Simulation summary

orthorhombic Ir₂Hf (Cmmm)
functional: vdW-DF-C09
remark: doubtful: it includes the strain energy of another functional's geometry
formation energy: -0.88 eV per atom

trigonal Al₂YGe₂ (P3̄m1)
functional: SevenNet-0 (machine-learned potential)
remark: without LO-TO splitting
highest zone-center phonon: 252 cm⁻¹

tetragonal Na₂KSbO₄ (I4̄2m)
functional: SevenNet-0+D3(BJ) (machine-learned potential)
remark: without LO-TO splitting
highest zone-center phonon: 702 cm⁻¹

Ge3Pb5 (P-43m)
functional: LDA
volume: 32.6 Å³ per atom

rhombohedral GaInZn₃S₆ (R3m)
functional: optB88-vdW
remark: doubtful: it includes the strain energy of another functional's geometry
formation energy: -0.80 eV per atom

Sr2CP2BrI (Cm)
functional: PBEsol
transverse speed of sound in a polycrystal: 1.203 km/s
elastic Debye temperature: 129.9 K

periclase (magnesium oxide), +3.6% biaxial strain in the (110) plane
functional: HSE06
calculated band gap: 5.79 eV
expt.: unstrained MgO (Fm-3m): band gap = 7.8 eV (direct)

monoclinic ScNa₃P₂O₈ (C2/m)
functional: M08-SO
calculated band gap: 9.47 eV

Na2LaTlI6 (R3), at 1 GPa
functional: HSE06
calculated band gap: 3.77 eV

hexagonal Ag₅Pt (P6̄2m)
functional: r2SCAN
phonon-limited resistivity at 300 K: 2.8 μΩ cm

monoclinic TiZr₃Se₂Te₆ (P2/m)
functional: optB88-vdW
density of states within about 0.4 eV of the Fermi level: 0.356 states/eV per atom

tetragonal RbFr₂H₃ (I4/mmm), -1% biaxial strain in the (100) plane
functional: r2SCAN
remark: without LO-TO splitting
highest zone-center phonon: 653 cm⁻¹